Simulation summary

rubidium potassium copper phosphide (RbK2Cu3P2) [R-3m]
functional: DFT (r2SCAN)
V/N: 23.7 A^3/atom

LaPdGaZn intermetallic [R3m]
functional: DFT (r2SCAN)
V/N: 21.2 A^3/atom

RhPt5 intermetallic [Cmmm], (010) biaxial strain, ε = -1.5%
functional: MACE-MPA-0 (machine-learned potential)
V/N: 15.3 A^3/atom

strontium lanthanum silicide (SrLaSi2) [Cmcm]
functional: DFT (r2SCAN)
V/N: 27.0 A^3/atom

BiTeS [C2/m]
functional: DFT-PBEsol
V/N: 30.1 A^3/atom

silver scandium indium telluride (Ag3ScIn2Te6) [C2]
functional: DFT (r2SCAN)
V/N: 34.0 A^3/atom

Sc2GeTe [P63/mmc]
functional: r2SCAN+SOC
V/N: 23.4 A^3/atom

B3NP2 [Imm2], uniaxial strain ε = +3% along [010]
functional: DFT-PBEsol
V/N: 9.7 A^3/atom